## BaAu₂P₄ (space group I4/mmm)
BEEF-vdW results
N(E) within ~0.2 eV of EF: 0.416 states/eV per atom

## ScNb₂Si₂ (space group P4/mbm)
HSE12s results
N(E) within ~0.2 eV of EF: 0.305 states/eV per atom

## Nb4AsP3 (space group Pmm2), -3% biaxial strain in the (001) plane
HSE06 results
N(E) within ~0.2 eV of EF: 0.111 states/eV per atom
strain energy: 35.81 meV/atom
half-trace of the in-plane stress tensor (compression negative): -12.01 GPa

## CaAg5In (space group I-4m2)
HSE12s results
N(E) within ~0.2 eV of EF: 0.324 states/eV per atom

## WPt₂Cu (space group P4/mmm)
rev-vdW-DF2 results
N(E) within ~0.2 eV of EF: 0.469 states/eV per atom
mean Fermi speed: 5.426 10⁵ m/s
Hill-averaged shear modulus GH: 110.4 GPa
Young's modulus E in the Hill approximation: 287.2 GPa
elastic constant C11: 428.1 GPa
elastic constant C12: 119.1 GPa

## Ti₄RuAlC₂ (space group P6̄m2), on the lattice of Zr4RuAlC2
HSE06 results
N(E) within ~0.2 eV of EF: 0.555 states/eV per atom

## CaPtSiGe₂ (space group I4mm), -1.2% biaxial strain in the (110) plane
SCAN results
N(E) within ~0.2 eV of EF: 0.296 states/eV per atom
strain energy: 2.388 meV/atom
half-trace of the in-plane stress tensor (compression negative): -1.731 GPa

## Ag4Pd4Ge (space group I4/mmm), on the lattice of Cu4Ag4Ge
HISS results
remark: doubtful
N(E) within ~0.2 eV of EF: 0.309 states/eV per atom

## CdZrNi₂ (space group P4/mmm)
LDA results
N(E) within ~0.2 eV of EF: 0.696 states/eV per atom
mean Fermi speed: 3.849 10⁵ m/s

## Ti5WIn2 (space group I4/mmm)
rev-vdW-DF2 results
N(E) within ~0.2 eV of EF: 1.160 states/eV per atom

## BaAuAs (space group P6̄m2)
HSE06 results
N(E) within ~0.2 eV of EF: 0.037 states/eV per atom
Hill-averaged shear modulus GH: 33.70 GPa
Young's modulus E in the Hill approximation: 84.21 GPa
elastic constant C11: 126.8 GPa
elastic constant C12: 46.37 GPa
elastic constant C13: 21.52 GPa

## ScTiFe₄ (space group F4̄3m)
GGA-PBEsol results
remark: doubtful
N(E) within ~0.2 eV of EF: 0.895 states/eV per atom
spin polarization near EF: 12.30 %
Hill-averaged shear modulus GH: 78.55 GPa
Young's modulus E in the Hill approximation: 202.5 GPa
elastic constant C11: 239.7 GPa
elastic constant C12: 119.8 GPa

## Cd2B (space group P-3m1), on the lattice of Mg2B
HSE06 results
N(E) within ~0.2 eV of EF: 0.213 states/eV per atom

## BaIr₂As₂ (space group I4/mmm)
LDA results
N(E) within ~0.2 eV of EF: 0.535 states/eV per atom

## PbGe₄C (space group P3m1)
HSEsol results
N(E) within ~0.2 eV of EF: 0.213 states/eV per atom

## RuPtCuAl₃ (space group Amm2)
HISS+SOC results
N(E) within ~0.2 eV of EF: 0.377 states/eV per atom